[VCl(OH)(H2O)4]+ in water, octahedral, triplet by ωB97M-V/SMD//B3LYP-D4 with no outer waters => intrinsic atomic orbital charge on V 1.39 e, intrinsic atomic orbital charge on the Cl ligand -0.61 e, mean intrinsic atomic orbital charge per water ligand 0.16 e, intrinsic atomic orbital charge on the hydroxide ligand -0.44 e, intrinsic atomic orbital charge on the most positive H 0.443 e, spin population on V 2.00
aqueous [VO2(H2PO4)(OH)]⁻ ion, tetrahedral, singlet, ligand bound by 1 phosphoryl O, protonated at phosphoryl O ×2; ligand, in any protonation state: phosphate by ωB97M-V/SMD//B3LYP-D4 with no outer waters => intrinsic atomic orbital charge on V 1.44 e, intrinsic atomic orbital charge on the H2PO4 ligand -0.65 e, mean intrinsic atomic orbital charge per oxo ligand -0.69 e, intrinsic atomic orbital charge on the hydroxide ligand -0.41 e, intrinsic atomic orbital charge on the most positive H 0.440 e
aqueous [VO(O2)2(H2O)]⁻ ion, roughly pentagonal pyramidal, singlet, ligand bound by 4 O; ligand, in any protonation state: peroxide by ωB97M-V/SMD//B3LYP-D4 with no outer waters => intrinsic atomic orbital charge on V 1.36 e, mean intrinsic atomic orbital charge per O2 ligand -0.96 e, intrinsic atomic orbital charge on the water ligand 0.18 e, intrinsic atomic orbital charge on the oxo ligand -0.62 e, intrinsic atomic orbital charge on the most positive H 0.441 e
[VOF2(HF)2(H2O)]+ in water, distorted octahedral, singlet by ωB97M-V/SMD//B3LYP-D4 with no outer waters => intrinsic atomic orbital charge on V 1.61 e, mean intrinsic atomic orbital charge per F ligand -0.41 e, mean intrinsic atomic orbital charge per HF ligand 0.08 e, intrinsic atomic orbital charge on the oxo ligand -0.25 e, intrinsic atomic orbital charge on the water ligand 0.30 e, intrinsic atomic orbital charge on the most positive H 0.534 e